Computed values

1. (010)-oriented O1 Rb1 surface in #71, d<sub>slab</sub> = 11.9 Å: MACE-MPA-0 (machine-learned potential) surface energy 0.27 J/m2
2. FeB-type TiSi in Pnma, (010) surface, 5.4 Å film: LDA (remark: doubtful: it includes the strain energy of another functional's geometry) surface energy 2.29 J/m2
3. (11-20)-oriented Al1 Ga1 N2 surface in #156, d<sub>slab</sub> = 6.3 Å: PET-OMAD-S (machine-learned potential) surface energy 2.06 J/m2
4. (10-10)-oriented C2 N1 Zr3 surface in #182, d<sub>slab</sub> = 9.7 Å: PBEsol surface energy 2.94 J/m2
5. Mo2Ga5 in P4/mbm, (100) surface, 4.6 Å film: LDA (remark: doubtful: it includes the strain energy of another functional's geometry) surface energy 1.67 J/m2
6. (10-10)-oriented NiAs-type CrSb surface in #194, d<sub>slab</sub> = 10.4 Å: PBEsol (remark: doubtful: it includes the strain energy of another functional's geometry) surface energy 1.15 J/m2
7. (11-20)-oriented Pb4 Se4 Sn1 Te1 surface in #160, d<sub>slab</sub> = 8.7 Å: MACE-MPA-0 (machine-learned potential) surface energy 0.20 J/m2
8. (010)-oriented Mo2 Ta1 W1 surface in #35, d<sub>slab</sub> = 9.1 Å: EAM (force field) surface energy 2.22 J/m2
9. (010)-oriented Cd1 Mg1 O4 Zn2 surface in #8, d<sub>slab</sub> = 8.4 Å: PBE surface energy 0.86 J/m2
10. (110)-oriented Ge1 O4 Sn1 surface in #109, d<sub>slab</sub> = 4.7 Å: rigid-ion Morse (force field) surface energy 1.96 J/m2
11. (001)-oriented orthorhombic PtSi surface in #62, d<sub>slab</sub> = 5.9 Å: PET-OMAD-S (machine-learned potential) surface energy 1.62 J/m2
12. (010)-oriented Cu2 Ge1 Se3 surface in #9, d<sub>slab</sub> = 17.6 Å: MACE-MPA-0 (machine-learned potential) surface energy 0.38 J/m2
13. (110)-oriented Co1 Ni1 Si2 surface in #25, d<sub>slab</sub> = 6.6 Å: LDA (remark: doubtful: it includes the strain energy of another functional's geometry) surface energy 1.67 J/m2
14. ScInS3 in Cm, (010) surface, 5.7 Å film: PBE surface energy 0.42 J/m2
15. (100)-oriented Ge1 Ni1 Pt1 Si1 surface in #31, d<sub>slab</sub> = 3.5 Å: PBEsol surface energy 1.41 J/m2
16. (11-20)-oriented Al1 Mg1 surface in #166, d<sub>slab</sub> = 9.2 Å: PBE+rVV10L (remark: doubtful: it includes the strain energy of another functional's geometry) surface energy 0.83 J/m2